Simulation summary

r2SCAN run on Li2In (Cmcm) finished: superconducting gap parameter Δ = 0.029 meV, London length λ_L = 43 nm, superconducting coherence length = 4700 nm, electronic specific heat coefficient γ including electron-phonon enhancement = 2.5 mJ/(K² mol of formula units), Fermi-level density of states g(E_F) summed over spin = 0.25 per eV per atom, ħω_p = 5.4 eV
r2SCAN run on SrPdIn4 intermetallic (Cmcm) finished: superconducting gap parameter Δ = 0.040 meV, London length λ_L = 47 nm, superconducting coherence length = 3000 nm, electronic specific heat coefficient γ including electron-phonon enhancement = 7.2 mJ/(K² mol of formula units), Fermi-level density of states g(E_F) summed over spin = 0.36 per eV per atom, ħω_p = 5.0 eV
r2SCAN run on PtZn3 intermetallic (I4/mmm) finished: superconducting gap parameter Δ = 0.015 meV, London length λ_L = 34 nm, superconducting coherence length = 11000 nm, electronic specific heat coefficient γ including electron-phonon enhancement = 2.8 mJ/(K² mol of formula units), Fermi-level density of states g(E_F) summed over spin = 0.21 per eV per atom, ħω_p = 6.8 eV
r2SCAN run on eta-Ti3NiAl2O finished: superconducting gap parameter Δ = 0.079 meV, London length λ_L = 130 nm, superconducting coherence length = 330 nm, electronic specific heat coefficient γ including electron-phonon enhancement = 12 mJ/(K² mol of formula units), Fermi-level density of states g(E_F) summed over spin = 0.53 per eV per atom, ħω_p = 1.8 eV